Calculated properties

formula & symmetry & case & method & volume [Å³/atom] \\
\hline
Ni$_{14}$O$_{13}$F$_{2}$ & P$\bar{3}$m1 & - & r²SCAN+U+rVV10 & 9.3 \\
Ca$_{3}$YAlSb$_{4}$ (calcium yttrium aluminum antimonide) & P1 & NM calculation & r2SCAN meta-GGA & 30.4 \\
Al$_{3}$B (aluminum boride) & R$\bar{3}$m & - & r2SCAN meta-GGA & 15.1 \\
K2NiAlO4 & I-4 & - & r²SCAN+U & 14.6 \\
TbTiVN4 & P4122 & - & r2SCAN meta-GGA & 12.3 \\
BiFe$_{2}$O$_{5}$ (bismuth iron oxide) & Pbam & - & r²SCAN+U & 12.0 \\
Bi$_{2}$IrTe$_{5}$ (bismuth iridium telluride) & P$\bar{1}$ & - & r²SCAN+rVV10 & 32.6 \\
Mn2CrSbS6 & C2/m & - & r²SCAN+rVV10 & 19.9 \\
BaO & I4/m & - & r2SCAN meta-GGA & 31.6 \\
MgZrN$_{2}$ (magnesium zirconium nitride) & I4$_{1}$/amd & - & r2SCAN meta-GGA & 11.4 \\
Al$_{2}$Sb$_{3}$F$_{15}$ & P31m & - & r2SCAN meta-GGA & 19.4 \\
YPaZr$_{2}$O$_{8}$ (yttrium protactinium zirconium oxide) & I$\bar{4}$ & - & r2SCAN meta-GGA & 12.2 \\
Zr2Te5 & Pmma & - & r²SCAN+rVV10 & 33.2 \\
Ni$_{5}$O$_{8}$ (nickel oxide) & R$\bar{3}$m & - & r²SCAN+U & 10.2 \\
Cu5GaO3S & Pca21 & - & r²SCAN+rVV10 & 13.6 \\
AlIn$_{2}$AsP$_{2}$ & C2 & - & r²SCAN+rVV10 & 24.4 \\
Zn$_{3}$TeO$_{6}$ & C2/c & - & r2SCAN meta-GGA & 11.5 \\
Li2AgF6 & P21/c & - & r2SCAN meta-GGA & 11.6 \\
Ir$_{2}$VO$_{7}$ (iridium vanadium oxide) & Pnma & - & r²SCAN+rVV10 & 11.2 \\
ScAg$_{2}$SbO$_{5}$ & P3 & - & r²SCAN+rVV10 & 13.1 \\
Y$_{2}$HfSi (yttrium hafnium silicide) & Pbcm & - & r2SCAN meta-GGA & 25.2 \\
intermetallic Ir$_{2}$Zn$_{3}$Sn$_{5}$ & P3 & - & r2SCAN meta-GGA & 21.9 \\
Ni2FeO3 & C2/c & - & r²SCAN+U & 9.6 \\
Mn$_{2}$GeO$_{5}$ & C2/c & - & r²SCAN+U & 11.8 \\
Nb3Fe8Zn & P3m1 & - & GGA-PBEsol & 12.2 \\
LaVS$_{4}$ (lanthanum vanadium sulfide) & P2$_{1}$/m & - & r²SCAN+rVV10 & 20.3 \\
In$_{2}$GeSe$_{2}$ & P3m1 & - & r²SCAN+rVV10 & 28.1 \\
Re$_{4}$Al$_{6}$La$_{6}$Sr$_{6}$Ba$_{3}$O$_{35}$ & C2/m & - & r2SCAN meta-GGA & 12.8 \\
Sc2MoO6 & C2/c & - & r2SCAN meta-GGA & 11.6 \\
MoGeBi & P2/c & - & r²SCAN+rVV10 & 21.7 \\
Zn2O & Pm & - & r2SCAN meta-GGA & 13.1 \\
Re$_{9}$Os$_{9}$B$_{2}$ (rhenium osmium boride) & P$\bar{6}$m2 & - & r2SCAN meta-GGA & 13.5 \\